Cd2SeTe (space group R-3m), +1.5% shear strain between [1-100] and [0001]
functional: r2SCAN
mean density of states in a window of roughly ±0.2 eV centred on EF: 0.224 states/eV per atom
average Fermi velocity: 4.137 10⁵ m/s
strain-induced change in total energy: 0.560 meV atom⁻¹
τ_shear: 0.462 GPa

TiMoTe4, two-dimensional crystal
functional: PBEsol
mean density of states in a window of roughly ±0.2 eV centred on EF: 0.728 states/eV per atom

Mg2ZrTiO6 (space group R3)
functional: LDA
remark: doubtful
electron effective mass m*: 2.21 m_e

MgNi4PbSi2 (space group P-6m2)
functional: PBEsol
mass density: 7.978 g/cc
nearest-neighbor distance averaged over all atoms: 2.410 Å
a-axis lattice constant: 3.891 Å
c lattice constant: 8.296 Å
mean distance between the magnesium site and the 14 closest atoms: 2.730 Å

SnPt2S3Se3 (space group P3m1), uniaxial [11-20] strain of +0.75%
functional: PBE0@PBE
calculated smallest direct gap: 1.996 eV

Cu2Al2HfSnO8 (space group Imm2)
functional: SevenNet-l3i5 (machine-learned potential)
remark: without LO-TO splitting
highest-frequency Γ mode without LO–TO splitting: 692 cm-1

BaSrHfTiO6 (space group F-43m)
functional: MACE-MPA-0 (machine-learned potential)
remark: without LO-TO splitting
highest-frequency Γ mode without LO–TO splitting: 780 cm-1

C15 CaAl2
functional: LDA
remark: doubtful: it includes the strain energy of another functional's geometry
formation energy from the elements: -0.4 eV atom⁻¹
measured: formation enthalpy = -100 kJ/mol

YAg2 (space group P6/mmm)
functional: MACE-MPA-0 (machine-learned potential)
bulk modulus K: 56 GPa

1T-titanium disulphide, biaxially strained by -1% in the (0001) plane
functional: rev-vdW-DF2
strain-induced change in total energy: 1.948 meV atom⁻¹
average in-plane stress (tensile positive): -1.580 GPa

MgBi2O5 (space group Cmcm), at 3 GPa
functional: PW91
mean density of states in a window of roughly ±0.4 eV centred on EF: 0.294 states/eV per atom

SnSi3Ge4 (space group Amm2), biaxially strained by +2.4% in the (010) plane
functional: MACE-MPA-0 (machine-learned potential)
average volume per atom: 24 A^3/atom